First-principles data

Q: What does DFT (r2SCAN) give for CsSb2S4 (space group P-1)?
A: The density is 4.00 g cm⁻³, the ΔE vs. competing phases is -3 meV per atom and the E_coh is 3.15 eV/atom.